First-principles data

* LaB2C2 (P4/mbm, no. 127), dilute Sb dopant: DFT (r2SCAN) (remark: it replaces La; with a chemical potential of -1.74 eV for the replaced atom) impurity solution energy relative to its pure element 3.93 eV
* Ca2HfZrO6 (P21/c), Ca vacancy: DD-RSH-CAM (remark: further charges may be stable) (+4/+3) transition level above the valence band 1.16 eV, (+4/+3) transition level below the conduction band 6.09 eV, (+3/+2) triple donor level above the valence band 1.28 eV, (+3/+2) triple donor level below the conduction band 5.97 eV, (+2/-1) transition level above the valence band 2.12 eV, (+2/-1) transition level below the conduction band 5.14 eV
* GaAl(BO3)2 (R-3, no. 148), (10-11)-oriented surface, outermost layer a half-occupied layer of Ga, subsurface O: DFT (r2SCAN) occupied surface-state level above the bulk VBM 1.41 eV, unoccupied surface-state depth (E_c − E_ss) 0.50 eV, isotropic part of the surface stress tensor (positive for tension) 2.3 N/m
* KNa2O(OH) (I4mm), K vacancy: r²SCAN with HSE06 band edges (remark: further charges may be stable) photoluminescence linewidth at 300 K for recombination of a conduction-band electron with the defect in charge state 0 0.64 eV